First-principles data

HSEsol predicts that SbPS3 in Pmn21 (remark: doubtful: it includes the strain energy of another functional's geometry) has an energy of mixing from Sb2S3 and P2S3 in the Pnma structure of 41.41 meV/atom.